Calculated properties

r²SCAN+rVV10 gives the reaction O-H* + MoCl5 → O-MoCl4* + HCl at a full inhibitor layer of butanoic acid (bound by nPrCOOH + OH* → C4H7O2* + H2O; 4.5 per nm²), less one molecule per cell, on a-Al₂O₃ with a surface OH coverage of 7.2 per nm² (supercell area of 1.11 nm²) (remark: an unconfirmed saddle; one patch of a glass that a learned potential made; the reference layer relaxed to a lower form; the slab has a lower form) a Bader atomic charge of the O atom taking part in the reaction, at the transition state of -1.07 e, a Bader atomic charge of the H atom taking part in the reaction, at the transition state of 0.52 e, a Bader atomic charge of the Mo atom taking part in the reaction, at the transition state of 2.20 e and a Bader atomic charge of the Cl atom taking part in the reaction, at the transition state of -0.50 e. r²SCAN+rVV10 gives a polar Pca2_1 ZrO₂(001) slab between the C faces of two TaC(111) electrodes shorted together (8 cation layers thick, rock-salt TaC strained to match the film, abrupt interfaces, single domain, polarization referenced to cubic fluorite, layers numbered from the interface the polarization points away from) (remark: not checked against measurements; an electrode reconstructed) a layer-projected DOS at the Fermi energy, cation layer 7 of 0.0023 per eV per cation and a layer-projected DOS at the Fermi energy, cation layer 8 of 0.038 per eV per cation. HSE06 on r²SCAN geometries predicts that an O atom (bonded to 3 Zn; 3.05 Å from the defect) at an O vacancy (charge 0; the missing O was bonded to 4 Zn; nearest metals Zn at 1.5 Å, Zn at 1.7 Å, Zn at 2.0 Å, Zn at 2.1 Å and Zn at 2.8 Å) in amorphous ternary oxide containing gallium and zinc in a mole ratio of 1 to 5 (remark: such values missed their lab check; a learned potential made the glass) has a nuclear quadrupole coupling constant C_Q of ¹⁷O of 5.01 MHz. r²SCAN+rVV10 predicts that wurtzite GaN with B on 16.7% of the cation sites ((0001) film at -3% biaxial strain, one quasi-random Ga40B8N48 cell) (remark: not checked against measurements) has a clamped static relative permittivity perpendicular to the c axis of 9.03 and an εzz (static, z ∥ c) at constant strain of 11.32. r²SCAN-D4//PBE0-D3(BJ) gives the gas-phase reaction Fe(C4H6)(CO)3 → Fe(CO)3 + butadiene (C4H6: butadiene) (remark: not checked against measurements) a reaction enthalpy for bond cleavage at 298 K of 260.9 kJ/mol. PBEsol + Landauer transport predicts that Ta at the Σ5 (210)[001] symmetric tilt grain boundary in fcc Rh (replacing Rh, 6.19 solute atoms per nm²) (remark: the same calculation in r2SCAN missed its lab check on pure metals' clean boundaries; may not be converged) has a change in specific resistance relative to the clean grain boundary of 0.487 fΩ m², a RA of 0.805 fΩ m², a mean electron reflection probability of 65.3 % and an areal Landauer conductance of 0.8118 ×10¹⁵ S/m². transition-state theory on r²SCAN+rVV10 gives the reaction O-H* + Hf(NMe2)4 → O-Hf(NMe2)3* + HNMe2 (Hf(NMe2)4 = tetrakis(dimethylamido)hafnium) at a full inhibitor layer of bis(dimethylamino)dimethylsilane (bound by SiMe2(NMe2)2 + H* → SiC4H12N* + C2H7N; 2.1 per nm²) on a-SiO₂ with a surface OH coverage of 4.1 per nm² (lateral cell area 1.45 nm², under 10 Pa of gas) (remark: not checked against measurements; one patch of a glass that a learned potential made; the slab has a lower form; with estimated vibrations) a kB T² d ln k/dT for the reaction from the adsorbed state at 250 °C of 0.44 eV, a log10 of the prefactor of the reaction from the adsorbed state in s⁻¹ at 250 °C of 11.2, a log10 of the first-order rate constant for reaction of the adsorbed species, in s⁻¹, at 250 °C of 7.0, a log10(k_rev/s⁻¹) at 250 °C of 3.4, an activation energy from the local Arrhenius slope for gaseous product desorption at 250 °C of 0.41 eV and a log10(ν_des / s⁻¹) of the gaseous product at 250 °C of 15.5. HSEsol gives V_In in CuAu-I ordered In₀.₅Ga₀.₅As (chemically ordered alloy, most stable configuration at every charge state) (remark: not checked against measurements) an Ω_rel for q = -2 with EF at the valence-band maximum of -28.1 Å3, a V_rel (q = -2, EF = CBM) of -58.7 Å3, a strain derivative of the defect formation energy, dE_f/dε, for biaxial tension in the (001) plane, q = -2, EF at the VBM of 265 meV/%, a minimum strain derivative of the defect formation energy over orientations, uniaxial tension along [100] of the tetragonal cell, charge state -2, Fermi level at the VBM of 86 meV/% and a strain coefficient of the formation energy (tension positive) for uniaxial loading along [100] of the tetragonal cell with free lateral relaxation, most positive over orientations, charge -2, Fermi level at EV of 173 meV/%. HSE06-D3(BJ)//r²SCAN+rVV10 gives the reaction [C5H7O2]* + MoCp2H2 → H* + [C5H7O2]MoH(C5H5)2 (MoCp2H2 = bis(cyclopentadienyl)dihydridomolybdenum) at a full inhibitor layer of acetylacetone (enol) (bound by Hacac + NH2* → C5H7O2* + NH3; 3.4 per nm²), less one molecule per cell, on amorphous Si₃N₄ with surface densities of 4.3 NH₂ and 4.3 NH per nm² (supercell area of 1.16 nm²) (remark: not checked against measurements; its edge-sharing tetrahedra may be unusually reactive; one patch of a glass that a learned potential made; the separated products may be too high; the slab has a lower form) an overall reaction energy, separated reactants to separated products of 1.64 eV. r²SCAN gives migration of the Cu interstitial in hafnium carbide (Fm3̄m) a net Bader charge of the Cu atom in the transition state of -0.01 e, a Cu magnetic moment at the saddle point of 0.0 μ_B, a relaxation volume at the saddle point of 18.2 Å3, a minimum Cu-C distance at the transition state of 1.84 Å and a minimum Cu-Hf distance at the transition state of 2.16 Å. LDA + Kubo-Greenwood on PBEsol geometries predicts that randomly placed interstitial O atoms in NbSi2 (P6222) (12.2 per 100 lattice sites, atoms at rest, averaged over directions) (remark: not checked against measurements) has a residual (zero-temperature) resistivity of 280 μΩ cm and a ρ_res/c (c = defect concentration) of 23 μΩ cm per % of sites. RPBE on rescaled r²SCAN geometries gives a self-supporting film (orientation (110), thickness 1.72 nm) of Al1 Pt1 (P2₁3) (30 atomic layers thick, Al outermost and Al/Pt second on each side, 0.65 Å apart before relaxation, current in the [11̄0] direction at 300 K) (remark: not checked against measurements) a Sharvin conductance per unit width with EF shifted by -0.2 eV of 7.21 G₀/nm, a Sharvin conductance per unit width with EF shifted by -0.1 eV of 7.83 G₀/nm, a Sharvin conductance per unit width with EF shifted by +0.1 eV of 8.35 G₀/nm and a Sharvin conductance per unit width with EF shifted by +0.2 eV of 7.16 G₀/nm.